r²SCAN run on Fe9Hf2La [R-3m, No. 166] finished: net magnetic moment = 1.55 μB per atom
HSE06 run on Pb2TeO5 [C2/c, No. 15] finished: calculated band gap = 3.37 eV
r²SCAN run on AlGa2BiS6 [C2/c, No. 15] finished: mean Bader basin volume (Bi) = 22.4 Å³, mean Bader basin volume (Ga) = 12.8 Å³, mean Bader basin volume (Al) = 5.8 Å³, mean Bader basin volume (S) = 30.0 Å³
r2SCAN+rVV10 run on PaCsBr6 [R-3m, No. 166] finished: electron density of states mass = 31 m_e, effective density of conduction states at 300 K = 4.4e+21 per cm³, distance to the next conduction band = 0.23 eV, hole mass = 2.2 m_e, hole density of states mass = 5.8 m_e, effective density of valence states at 300 K = 3.5e+20 per cm³
r2SCAN+rVV10 run on Au2AcRbSb2 [P-3m1, No. 164] finished: absorption of a small sphere in water (400 to 700 nm) = 12 μm²/μm³, absorption of a small sphere in water (700 to 1350 nm) = 3.1 μm²/μm³
r²SCAN run on Ni14CuGe [Amm2] finished: magnetisation = 0.59 T, spin polarisation at Fermi level = -70 %
r2SCAN+rVV10 run on IrTaTe4 [Cm, No. 8] finished: mean Bader charge (Ir) = -0.51 e, mean Bader charge (Ta) = 1.42 e, mean Bader charge (Te) = -0.23 e
r²SCAN run on Y2IrCuC [P4/mmm] (remark: metallic, and in good metals electrons carry most of the heat) finished: bulk over shear modulus = 1.94, longitudinal sound speed = 5.15 km/s, transverse sound speed = 2.85 km/s, mean sound speed = 3.18 km/s, Debye temperature = 356 K, minimum lattice thermal conductivity = 0.86 W/(m K)
r2SCAN+rVV10 run on ordered Ba0.5Ca0.5LaTe2 [P2/m, No. 10] finished: plasma frequency = 3.36 eV, rms Fermi velocity = 5.51 ×10⁵ m/s, resistivity times mean free path = 25.1 ×10⁻¹⁶ Ω m², lowest plasma frequency = 3.05 eV, highest plasma frequency = 3.54 eV, resistivity times mean free path along best axis = 22.8 ×10⁻¹⁶ Ω m²
r²SCAN run on Pa2MnCaO8 [Cmmm, No. 65] finished: mean electron effective mass = 12.00 electron masses
r2SCAN+U run on Pu2Br2F3 [C2/m, No. 12] finished: net magnetic moment = 0.00 μB per atom
r2SCAN+rVV10 run on Ge2SiSe4 [P21/c, No. 14] finished: electron mass (at 19° from [101]) = 0.29 m_e, electron mass (along b) = 0.79 m_e, electron mass (at 9° from [10−1]) = 3.3 m_e